Simulation summary

| crystal | space group | functional | remark | result |
|---|---|---|---|---|
| UPS | P4/nmm | LDA | - | volumetric mass density 9.55 g/cc; D(EF) 1.47 per eV per atom |
| orthorhombic CoMg2O3 | #71 | r2SCAN+U | - | ΔHf -2.4 eV atom⁻¹ |
| orthorhombic Rh2ScB2 | #70 | r2SCAN | - | E_compound − E_competing phases 136 meV/atom; D(EF) 0.44 per eV per atom |
| monoclinic V3O7 | #12 | r2SCAN | the magnetic order is undecided | largest atomic magnetic moment 0.44 μ_B; spontaneous magnetization 0.09 T; abs((N_↑ − N_↓)/(N_↑ + N_↓)) at EF 100 %; ferromagnetic stabilization energy relative to the lowest competing magnetic order 2 meV per magnetic atom |